monoclinic ZrO2 (space group P21/c, monoclinic), Cl–F complex (Cl_O–F_O), charge +1, spin 1/2, on the O site with 3 Zr at a mean 2.09 Å and the O site with 3 Zr at a mean 2.09 Å, about C1 symmetry, nucleus: Zr with 5 O at 2.11 to 2.21 Å, 1 F at 2.30 Å and 1 Cl at 2.45 Å, with the most spin
functional: r2SCAN on HSE06 geometries
remark: not checked against measurements
quadrupole coupling eQVzz/h of ⁹¹Zr: -42.9 MHz

ordered Hf0.5Zr0.5O2 (space group Pc, monoclinic), F–La complex (F_O–La_Zr), polar orthorhombic phase, Hf and Zr in alternate (001) planes, charge -1, spin 1/2, on the O site with 1 Hf and 2 Zr at a mean 2.11 Å, about C1 symmetry, nucleus: Zr with 7 O at 2.07 to 2.22 Å, 3.3 Å from the atom with the most spin
functional: HSE
remark: not checked against measurements; this charge is never the stable one; the sign means little, as η is near 1
quadrupole coupling eQVzz/h of ⁹¹Zr: -10.8 MHz
field-gradient asymmetry η: 0.96